Simulation summary

AgAuS(110) slab (P4122)
functional: BEEF-vdW, on RPBE's structures
remark: relaxed again to a volume 9% larger than its try's
adsorption energy of CO by BEEF-vdW: -0.52 eV